Simulation summary

NiCoTe6 (nickel cobalt telluride) [R-3] by r2SCAN → elastic tensor component C15 1.2 GPa